DFT results

triclinic lithium molybdenum oxide Li4MoO5 in P-1, No. 2, 300 K by r²SCAN => 50% thermal conductivity accumulation frequency at 100 nm grain size 84 cm^-1, 90% thermal conductivity accumulation frequency at 100 nm grain size 377 cm^-1